Computed values

compound	space group	system	theory	⟨ε⊥⟩ [%]
ordered TaMoS₃.₅Te₀.₅	P3m1	under uniaxial strain of -0.5% in the [11̄00] direction	r2SCAN+D3(BJ)	0.099
ordered Mg₁.₅Zn₀.₅VO₄	R3̄m	under uniaxial strain of +1.2% in the [0001] direction	r²SCAN	-0.320
Ti3RuZn2	P4/mmm	+1% uniaxial strain along [001]	r²SCAN	-0.315
In₃PtPd₂Ti₃	P6̄2m	under uniaxial strain of +2.4% in the [0001] direction	r²SCAN	-0.703
Ag₂BaAs₂	I4/mmm	under uniaxial strain of +0.8% in the [001] direction	r²SCAN	-0.301
NpAsTe	P4/nmm	+1% uniaxial strain along [001]	PBEsol	-0.301
In₃Cs	I4̄m2	under uniaxial strain of -1% in the [001] direction	HSE06	0.177
FeRb₂F₅	P4/mmm	under uniaxial strain of -3% in the [001] direction	HSE06	0.917
NbTlBa₂O₆	R3̄	under uniaxial strain of -0.8% in the [0001] direction	HSE06	0.225
Ba2CuNi3P8	P-4m2	-1.2% uniaxial strain along [110]	r²SCAN	0.394
C₁₄H₁₄N₄O₆	P1̄	under uniaxial strain of +1.5% in the [100] direction	r2SCAN+D3(BJ)	-0.404
MgHf₄C₂As	P6̄m2	under uniaxial strain of +1.6% in the [0001] direction	r²SCAN	-0.315
alpha-diplatinum silicide	-	under uniaxial strain of -2% in the [110] direction	r²SCAN	0.564
delafossite CuInO2	R-3m	-1% uniaxial strain along [1-100]	PBEsol	0.262
TiCo8	I4/mmm	-2.4% uniaxial strain along [001]	PBEsol	0.956
Cu₂LuO₄	I4₁/a	under uniaxial strain of +1% in the [001] direction	r²SCAN	-0.312